r2SCAN+U run on TlFeCr2O8 [C2/m, no. 12] finished: field gradient Vzz (Tl) = -10.7 ×10²¹ V/m², field gradient's asymmetry (Tl) = 0.13, field gradient Vzz (Fe) = 0.34 ×10²¹ V/m², field gradient's asymmetry (Fe) = 0.30, field gradient Vzz (Cr) = 0.86 ×10²¹ V/m², field gradient's asymmetry (Cr) = 0.88
r2SCAN run on Ni6RhZn [Fmmm, no. 69] finished: field gradient Vzz (Rh) = 3.88 ×10²¹ V/m², field gradient's asymmetry (Rh) = 0.56, field gradient Vzz (Zn) = -2.67 ×10²¹ V/m², field gradient's asymmetry (Zn) = 0.42, quadrupole coupling size (Zn) = 7.86 MHz, highest NQR line (Zn) = 2.28 MHz
r2SCAN run on Pd3Cu2Ga [Cmmm, no. 65] finished: field gradient Vzz (Ga) = -2.25 ×10²¹ V/m², field gradient's asymmetry (Ga) = 0.58, quadrupole coupling size (Ga) = 9.30 MHz, highest NQR line (Ga) = 4.90 MHz
r2SCAN+rVV10 run on KNa4Br5 [C2/m, no. 12] finished: field gradient Vzz (K) = 0.68 ×10²¹ V/m², field gradient's asymmetry (K) = 0.43, quadrupole coupling size (K) = 0.998 MHz, highest NQR line (K) = 0.514 MHz